According to DFT (r2SCAN), Zr3TiC4 [R-3m] has a density of 6.21 g/cm3, a decomposition energy ΔEd (compound minus competing phases) of 47 meV atom⁻¹, a cohesive energy Ec of 7.48 eV per atom and a DOS(EF) of 0.13 per eV per atom.
According to r2SCAN+rVV10, Zn(NH2)F [Pmm2] has a density of 3.66 g/cm3, a decomposition energy ΔEd (compound minus competing phases) of 29 meV atom⁻¹ and a cohesive energy Ec of 3.46 eV per atom.
At the DFT (r2SCAN) level, Y4HfN5 [I4] shows a compression modulus of 181 GPa.
At the G0W0 with the Wannier-Mott model (from r2SCAN) level, BSe [P63mc] (remark: with the binding by the Wannier-Mott model) shows an energy of the lowest-lying direct excitonic state at the G₀W₀+BSE level of 3.90 eV.
According to HSE06 with spin-orbit coupling where it matters, at 300 K, Hf2N2Te [Immm] (carriers: holes) has a density of states effective mass of holes calculated with the HSE06 hybrid functional of 2.12 m0.
According to DFT (r2SCAN), Ta5WCrC5(010) surface [Cm] has a ΔE_H* (r2SCAN) of -1.29 eV, a ΔE_S* (r2SCAN) of -3.79 eV and a r2SCAN-calculated ΔΔE_ads(H − S) of 2.50 eV.
At the vdW-DF3-opt2 level, TaWS [P4/nmm] shows a cell volume per atom of 16.3 Å^3/atom.
At the r2SCAN+rVV10 level, Mg2Al2Se5 [C2] shows a surface V_Se formation energy of 2.17 eV.
At the DFT (r2SCAN) level, the (10-12) surface of NbP [P63/mmc] shows an E_surf of 1.11 J/m^2.
At the hybrid DFT (HSE06) level, Zn3Ta2O8 [C2/c] shows an enthalpy of formation of -2.32 eV per atom.
According to DFT (r2SCAN), LaNb3O9 [P63/m] has a density of 4.12 g/cm3, a decomposition energy ΔEd (compound minus competing phases) of 234 meV atom⁻¹ and a cohesive energy Ec of 6.66 eV per atom.
At the DFT (r2SCAN) level, the (101) surface of Ru2ZrAl [P4/mmm] shows an electron work function of 4.16 eV.
At the DFT (r2SCAN) level, NiCu8Ge3(20-21) surface [P63] (non-spin-polarized) shows an E_surf of 1.28 J/m^2.
According to r2SCAN+rVV10, K3Bi3SnS8 [R-3m] has a cell volume per atom of 27.9 Å^3/atom.
At the DFT (r2SCAN) level, BaCu4O4(101) surface [P4/nbm] shows an E_surf of 0.64 J/m^2.
At the DFT (r2SCAN) level, a neutral oxygen-site vacancy (V_{O}) in CdMnSiO5 [C2/c] (O-rich regime) shows a ΔEf of 2.54 eV.